{"formula": "Ba2La2O2Se3", "sg": "C2/m, #12", "xc": "HSE06", "mean electron mass [electron masses]": 0.61}
{"formula": "InBiTe2", "sg": "R3m, #160", "xc": "mTASK", "remark": "doubtful", "mean electron mass [electron masses]": 0.26}
{"formula": "Ca2CdIBr5", "sg": "Cm, #8", "xc": "HSE06+D3(BJ)", "mean electron mass [electron masses]": 0.35}
{"formula": "cadmium metastannate", "sg": "R3c, #161", "xc": "BEEF-vdW", "mean electron mass [electron masses]": 0.14}